First-principles data

[BEEF-vdW] SrGeBr6 [Fm-3m]: Voigt–Reuss–Hill shear modulus = 5.35 GPa, Young's modulus (Voigt–Reuss–Hill average) = 14.53 GPa, elastic modulus C11 = 40.92 GPa, elastic modulus C12 = 5.12 GPa, elastic modulus C44 = 1.63 GPa
[MACE-MPA-0 (machine-learned potential)] Bi3RuCo5Mn3 [Imm2]: Voigt–Reuss–Hill shear modulus = 52.35 GPa, Young's modulus (Voigt–Reuss–Hill average) = 140.9 GPa, maximum zone-centre vibrational frequency of the computational cell = 209.8 1/cm, ΔE_mix vs. Fm-3m MnRu2Bi and Fm-3m MnCo2Bi = 13.48 meV per atom, Poisson's ratio from the Hill-averaged bulk and shear moduli = 0.346, longitudinal wave speed c_L in a polycrystal = 4.484 km s⁻¹
[GGA-PBEsol] MgCdHg2Se4 [I-42m]: Voigt–Reuss–Hill shear modulus = 14.49 GPa, Young's modulus (Voigt–Reuss–Hill average) = 39.66 GPa, elastic modulus C11 = 61.58 GPa, elastic modulus C12 = 45.45 GPa, elastic modulus C13 = 44.50 GPa
[PET-OMat-S (machine-learned potential)] Ga3Ni2Sr [P6/mmm]: Voigt–Reuss–Hill shear modulus = 41.55 GPa, Young's modulus (Voigt–Reuss–Hill average) = 106.5 GPa, elastic modulus C11 = 120.9 GPa, elastic modulus C12 = 43.93 GPa, elastic modulus C13 = 66.61 GPa, elastic modulus C33 = 151.5 GPa
[PET-OMat-S (machine-learned potential)] Ni5GeSi [P4/mmm]: Voigt–Reuss–Hill shear modulus = 77.63 GPa, Young's modulus (Voigt–Reuss–Hill average) = 204.2 GPa, elastic modulus C11 = 258.9 GPa, elastic modulus C12 = 133.6 GPa, elastic modulus C13 = 155.3 GPa, elastic modulus C33 = 252.8 GPa
[PET-MAD-S 1.6 (machine-learned potential)] Al3As2Sb [P3m1]: Voigt–Reuss–Hill shear modulus = 34.54 GPa, Young's modulus (Voigt–Reuss–Hill average) = 87.16 GPa, elastic modulus C11 = 110.8 GPa, elastic modulus C12 = 38.04 GPa, elastic modulus C13 = 31.39 GPa, elastic modulus C33 = 126.1 GPa
[SevenNet-0+D3(BJ) (machine-learned potential)] Cd2HgBe2Se5 [R3m]: Voigt–Reuss–Hill shear modulus = 13.94 GPa, Young's modulus (Voigt–Reuss–Hill average) = 38.75 GPa, elastic modulus C11 = 75.62 GPa, elastic modulus C12 = 47.28 GPa, elastic modulus C13 = 44.18 GPa, elastic modulus C33 = 112.8 GPa
[PET-OMAD-S (machine-learned potential)] Ba9TeSe2 [C2/m]: Voigt–Reuss–Hill shear modulus = 5.80 GPa, Young's modulus (Voigt–Reuss–Hill average) = 14.80 GPa, maximum zone-centre vibrational frequency of the computational cell = 125.4 1/cm, ΔE_mix vs. R-3m Ba3Se and R-3m Ba3Te = 2.565 meV per atom, Poisson's ratio from the Hill-averaged bulk and shear moduli = 0.277, longitudinal wave speed c_L in a polycrystal = 2.153 km s⁻¹
[PET-OMAD-S+D3(BJ) (machine-learned potential)] GaAg2BTe4 [I-4]: Voigt–Reuss–Hill shear modulus = 18.30 GPa, Young's modulus (Voigt–Reuss–Hill average) = 49.89 GPa, elastic modulus C11 = 83.00 GPa, elastic modulus C12 = 53.50 GPa, elastic modulus C13 = 51.78 GPa, elastic modulus C33 = 69.50 GPa
[PET-MAD-S 1.6+D3(BJ) (machine-learned potential)] TaAg3Se4 [P-43m]: Voigt–Reuss–Hill shear modulus = 9.09 GPa, Young's modulus (Voigt–Reuss–Hill average) = 23.90 GPa, elastic modulus C11 = 46.53 GPa, elastic modulus C12 = 8.98 GPa, elastic modulus C44 = 5.33 GPa, Poisson's ratio from the Hill-averaged bulk and shear moduli = 0.315
[PET-OMat-S (machine-learned potential)] AuNi2MgN [P4/mmm]: Voigt–Reuss–Hill shear modulus = 52.32 GPa, Young's modulus (Voigt–Reuss–Hill average) = 140.3 GPa, elastic modulus C11 = 240.2 GPa, elastic modulus C12 = 147.7 GPa, elastic modulus C13 = 83.16 GPa, elastic modulus C33 = 226.3 GPa
[SevenNet-0 (machine-learned potential)] ZnNiZr2 [P4/mmm]: Voigt–Reuss–Hill shear modulus = 18.65 GPa, Young's modulus (Voigt–Reuss–Hill average) = 53.40 GPa, elastic modulus C11 = 140.4 GPa, elastic modulus C12 = 130.2 GPa, elastic modulus C13 = 123.5 GPa, elastic modulus C33 = 141.3 GPa
[PET-OMat-S (machine-learned potential)] Al2ZnTa [I-4m2]: Voigt–Reuss–Hill shear modulus = 81.13 GPa, Young's modulus (Voigt–Reuss–Hill average) = 198.8 GPa, elastic modulus C11 = 199.7 GPa, elastic modulus C12 = 126.2 GPa, elastic modulus C13 = 58.77 GPa, elastic modulus C33 = 206.4 GPa
[GGA-PBEsol] Y3NbRu4 [P4/mmm]: Voigt–Reuss–Hill shear modulus = 62.41 GPa, Young's modulus (Voigt–Reuss–Hill average) = 164.4 GPa, elastic modulus C11 = 276.6 GPa, elastic modulus C12 = 90.98 GPa, elastic modulus C13 = 92.84 GPa, elastic modulus C33 = 243.1 GPa
[MACE-MPA-0 (machine-learned potential)] Mn2Al2Ge [P-3m1]: Voigt–Reuss–Hill shear modulus = 54.24 GPa, Young's modulus (Voigt–Reuss–Hill average) = 138.0 GPa, elastic modulus C11 = 175.4 GPa, elastic modulus C12 = 95.63 GPa, elastic modulus C13 = 37.31 GPa, elastic modulus C33 = 216.9 GPa
[GGA-PBEsol] ZnSr2O2Br2 [C2/m]: Voigt–Reuss–Hill shear modulus = 20.08 GPa, Young's modulus (Voigt–Reuss–Hill average) = 52.35 GPa, Poisson's ratio from the Hill-averaged bulk and shear moduli = 0.304, longitudinal wave speed c_L in a polycrystal = 3.845 km s⁻¹, polycrystalline shear wave velocity = 2.041 km s⁻¹
[PET-MAD-S 1.6 (machine-learned potential)] W2MoNb2Al [C2/m]: Voigt–Reuss–Hill shear modulus = 71.24 GPa, Young's modulus (Voigt–Reuss–Hill average) = 189.5 GPa, maximum zone-centre vibrational frequency of the computational cell = 327.0 1/cm, ΔE_mix vs. Cmmm AlNb2Mo3 and Cmmm AlNb2W3 = 9.268 meV per atom, Poisson's ratio from the Hill-averaged bulk and shear moduli = 0.330, longitudinal wave speed c_L in a polycrystal = 4.943 km s⁻¹
[GGA-PBEsol] ScCsSSe [R3m]: Voigt–Reuss–Hill shear modulus = 26.76 GPa, Young's modulus (Voigt–Reuss–Hill average) = 67.32 GPa, elastic modulus C11 = 78.28 GPa, elastic modulus C12 = 28.46 GPa, elastic modulus C13 = 25.51 GPa
[GGA-PBEsol] Ag3In2GaO6 [C2/m]: Voigt–Reuss–Hill shear modulus = 36.71 GPa, Young's modulus (Voigt–Reuss–Hill average) = 100.8 GPa, maximum zone-centre vibrational frequency of the computational cell = 618.7 1/cm, ΔE_mix vs. R-3m AgInO2 and R-3m AgGaO2 = 11.92 meV per atom, Poisson's ratio from the Hill-averaged bulk and shear moduli = 0.373, longitudinal wave speed c_L in a polycrystal = 4.999 km s⁻¹
[PET-OMAD-S (machine-learned potential)] InMg2NaSeS3 [Cm]: Voigt–Reuss–Hill shear modulus = 11.93 GPa, Young's modulus (Voigt–Reuss–Hill average) = 32.83 GPa, maximum zone-centre vibrational frequency of the computational cell = 330.6 1/cm, ΔE_mix vs. I-42m NaMg2InSe4 and I-42m NaMg2InS4 = 1.817 meV per atom, Poisson's ratio from the Hill-averaged bulk and shear moduli = 0.376, longitudinal wave speed c_L in a polycrystal = 4.489 km s⁻¹
[MACE-MPA-0 (machine-learned potential)] AgPdLaCa [F-43m]: Voigt–Reuss–Hill shear modulus = 16.49 GPa, Young's modulus (Voigt–Reuss–Hill average) = 44.41 GPa, elastic modulus C11 = 77.00 GPa, elastic modulus C12 = 34.05 GPa, elastic modulus C44 = 13.80 GPa, Poisson's ratio from the Hill-averaged bulk and shear moduli = 0.347
[GGA-PBEsol] TaCaNO2 [P4mm]: Voigt–Reuss–Hill shear modulus = 61.40 GPa, Young's modulus (Voigt–Reuss–Hill average) = 159.1 GPa, elastic modulus C11 = 332.5 GPa, elastic modulus C12 = 76.69 GPa, elastic modulus C13 = 110.1 GPa, elastic modulus C33 = 108.2 GPa
[PET-OMat-S (machine-learned potential)] NbSc2SiO7 [Cm]: Voigt–Reuss–Hill shear modulus = 39.48 GPa, Young's modulus (Voigt–Reuss–Hill average) = 106.8 GPa, Poisson's ratio from the Hill-averaged bulk and shear moduli = 0.353, longitudinal wave speed c_L in a polycrystal = 6.881 km s⁻¹, polycrystalline shear wave velocity = 3.279 km s⁻¹, Θ_D (elastic) = 463.8 K
[rigid-ion Morse (force field)] MgGe2O5 [Cmcm]: Voigt–Reuss–Hill shear modulus = 87.59 GPa, Young's modulus (Voigt–Reuss–Hill average) = 226.4 GPa, Poisson's ratio from the Hill-averaged bulk and shear moduli = 0.292, longitudinal wave speed c_L in a polycrystal = 7.874 km s⁻¹, polycrystalline shear wave velocity = 4.266 km s⁻¹, Θ_D (elastic) = 641.9 K